Computed values

## Sc at the Σ5 (310)[001] symmetric tilt grain boundary in bcc Mo, substitutional at Mo site, 1.27 solute atoms/nm²
r²SCAN results
shortest Sc-Mo distance: 2.71 Å
Bader charge of the Sc solute: 1.39 e
expansion normal to the boundary, relative to the clean one: 0.04 Å